First-principles data

BaAgSi in P63/mmc, (11-20) surface, 8.7 Å film by MS0 => density of states within about 0.2 eV of the Fermi level 0.780 states/eV per atom